{"compound": "BiSc₆Se₅", "space_group": "C2/m", "method": "DFT (r2SCAN)", "enthalpy of formation [eV/atom]": -1.62}
{"compound": "potassium metavanadate", "space_group": "Pbcm", "method": "hybrid DFT (HSE06)", "enthalpy of formation [eV/atom]": -2.41, "measured": "formation enthalpy -1170 kJ/mol, or -2.425 eV/atom (orthorhombic)"}
{"compound": "Ba(O₂)₃", "space_group": "C2/c", "method": "DFT (r2SCAN)", "largest atomic magnetic moment [Bohr magnetons]": 0.47, "saturation magnetization [T]": 0.41, "magnetic energy difference ΔE = E_other − E_FM (lowest-energy other order) [meV per magnetic atom]": 2}
{"compound": "ZnAl₁₀O₁₆", "space_group": "R3m", "method": "DFT (r2SCAN)", "mean atomic volume [Å3/atom]": 9.3}
{"compound": "ZrCrAs₂", "space_group": "P6₃mc", "method": "r²SCAN, with independent particles", "extinction coefficient κ of the film at a wavelength of 365 nm": 2.42, "n (film, λ = 365 nm)": 2.89}
{"compound": "ZrTi3N4", "space_group": "Cmmm", "method": "DFT (r2SCAN)", "spread of SC gap Δ(k) over the FS, r2SCAN [%]": 35, "ξ_clean (r²SCAN) [nm]": 39, "intrinsic London penetration depth calculated with r²SCAN [nm]": 37, "λ⟨ω²⟩ (r2SCAN) [meV²]": 1196, "α²F-weighted log-average phonon energy from r2SCAN [meV]": 29.8}
{"compound": "CeCdV₂O₈", "space_group": "I-4m2", "method": "r²SCAN+U", "mean atomic volume [Å3/atom]": 13.5}
{"compound": "Ag₃Hg", "space_group": "P6₃/mmc", "method": "linear response in r²SCAN", "electron-phonon coupling constant λ": 0.27}
{"compound": "As3Se2", "space_group": "R-3m", "method": "r²SCAN+rVV10", "volumetric mass density [g/cc]": 5.66, "E_hull (compound itself excluded from the hull) [meV atom⁻¹]": 70, "cohesive energy (E_coh) [eV/atom]": 2.94, "total density of states (TDOS) at E_F [per eV per atom]": 0.41}
{"compound": "InGe₃C₃N", "space_group": "Pm", "method": "at 0 K, r²SCAN", "maximum r_ij^S [pm/V]": 0.64, "maximum clamped EO figure of merit n³r/ε_r (ε_r in the field direction) [pm/V]": 1.16, "maximum clamped electro-optic figure of merit n³r [pm/V]": 13.3}
{"compound": "Zr₂Fe₃Si", "space_group": "P6₃/mmc", "method": "r²SCAN+DMFT at 600 K with a fixed double counting, paramagnetic, from the conductivity under 0.5 eV", "DMFT plasma frequency from the optical conductivity below 0.5 eV [eV]": 4.15}
{"compound": "Sr₂Zn₃(PO₄)₂(TeO₃)₂ (013) surface", "space_group": "P2₁/c", "method": "DFT (r2SCAN)", "surface energy per unit area [J m⁻²]": 0.79}